Task: estimate the rev-vdW-DF2 result for AlMe2(OiPr) adsorbed on bare Pd(111) (coverage 0.95 per nm², intact) (remark: partly dissociated, with a bond stretched by over 18%).
Answer: shortest interfacial Al-Pd bond, adsorbate Al to substrate Pd 2.43 Å